First-principles data

- Ti_Rh in Rh(110) (site depth 1.2 Å): rev-vdW-DF2 h_Ti above the clean-surface top atomic plane -1.14 Å, deviation of the titanium atom from the regular lattice position 0.06 Å, shortest d(Ti–Rh) 2.58 Å, net charge on titanium (Bader partitioning) 1.38 e, maximum host-atom displacement Δr_max 0.05 Å
- single Ti-for-Al substitution 4.3 Å under the mixed Al–Rh termination of RhAl(110): rev-vdW-DF2 h_Ti above the clean-surface top atomic plane -4.27 Å, deviation of the titanium atom from the regular lattice position 0.04 Å, shortest d(Ti–Rh) 2.54 Å, shortest d(Ti–Al) 3.00 Å, net charge on titanium (Bader partitioning) 1.39 e, maximum host-atom displacement Δr_max 0.06 Å